Calculated properties

Within DFT (PBEsol), the (100) face of CuLa$_{3}$ [Imm2] (film 9.0 angstroms in thickness) is found to have a work function of 2.92 eV.

Within DFT (r2SCAN), the (110) face of RhZr$_{2}$Mg [P4mm] (film 9.1 angstroms in thickness) is found to have a mean distance to the nearest neighbour of 2.767 Å, a distance between the film's outermost nuclei of 6.908 Å and a shortest distance between two atoms of 2.591 Å.

Within DFT-LDA, the (010) face of TaSrBa$_{2}$O$_{6}$ [C2/m] (film 12.1 angstroms in thickness) (remark: doubtful: it includes the strain energy of another functional's geometry) is found to have a surface energy of 1.02 J/m².

Within hybrid DFT (HSE06), the (111) face of Ni$_{3}$Rh [Pm-3m] (film 4.1 angstroms in thickness) (remark: doubtful) is found to have a work function of 4.35 eV.

Within DFT (r2SCAN), Li3CeBi2 [P-3m1] is found to have a largest spin moment on one atom of 1.056 μB.

Within HISS, the (010) surface of KAuCdS2 [P2/c] (5.3 Å film) (remark: doubtful: it includes the strain energy of another functional's geometry) is found to have a surface energy of 0.51 J/m².

Within DFT (r2SCAN), BiNbTi$_{6}$ [Amm2] is found to have a volume of 18.1 Å³ per atom.

Within PET-OMAD-S (machine-learned potential), the (11-20) face of Y$_{3}$C [R-3m] (film 5.3 angstroms in thickness) is found to have a surface energy of 1.16 J/m².